SCAN gives Co2GaGe in Fm-3m a density of states within about 0.2 eV of the Fermi level of 0.325 states/eV per atom, a mean Fermi velocity of 6.254 10⁵ m/s, a spin polarisation near the Fermi level of 22.11 % and a largest spin moment on one atom of 0.821 μB.
WC gives Co2 Pt1 Si4 Ti1 in #6 a density of states within about 0.2 eV of the Fermi level of 0.483 states/eV per atom.
LDA gives Se2 Ta1 in #166 (+2.4% uniaxial strain parallel to [1-100]) a density of states within about 0.2 eV of the Fermi level of 0.595 states/eV per atom and a mean Fermi velocity of 4.596 10⁵ m/s.
GGA-PBEsol predicts that C1 Ge7 in #215 ((111) in-plane biaxial strain of -0.8%) has a density of states within about 0.2 eV of the Fermi level of 0.086 states/eV per atom, an energy relative to the unstrained cell of 1.644 meV/atom and a mean in-plane stress, positive in tension of -1.573 GPa.
SOGGA gives La2Pt3ZnSb4 in P-4m2 a density of states within about 0.2 eV of the Fermi level of 0.258 states/eV per atom.
GGA-PBEsol predicts that Al4 Ba2 Ga3 Ge1 in #115 ((001) in-plane biaxial strain of +4.5%) has a density of states within about 0.2 eV of the Fermi level of 0.325 states/eV per atom and a mean in-plane stress, positive in tension of 3.804 GPa.
GGA-PBEsol gives Al3 Cu2 Ni1 in #123 a density of states within about 0.2 eV of the Fermi level of 0.213 states/eV per atom.
r²SCAN predicts that Ce2O3 in P-3m1 (-4.5% biaxial strain in the (11-20) plane) has a density of states within about 0.2 eV of the Fermi level of 1.256 states/eV per atom, a spin polarisation near the Fermi level of 99.67 % and a largest spin moment on one atom of 0.926 μB.
r²SCAN gives Hf1 O4 V1 in #119 a density of states within about 0.2 eV of the Fermi level of 0.568 states/eV per atom, a spin polarisation near the Fermi level of 100 % and a largest spin moment on one atom of 1.084 μB.
v2-sregTM predicts that Al3 Co3 Nb2 in #99 (+0.75% uniaxial strain parallel to [110]) has a density of states within about 0.2 eV of the Fermi level of 0.707 states/eV per atom.
mBEEF predicts that Cr3Si-type Mo3Pt (under 20 GPa pressure) has a density of states within about 0.2 eV of the Fermi level of 0.897 states/eV per atom.
MS-PBEl predicts that Co1 Nb1 Ru1 Ti1 in #216 (remark: not the ground state) has a density of states within about 0.2 eV of the Fermi level of 0.516 states/eV per atom, a mean Fermi velocity of 3.622 10⁵ m/s, a spin polarisation near the Fermi level of 29.98 % and a largest spin moment on one atom of 1.516 μB.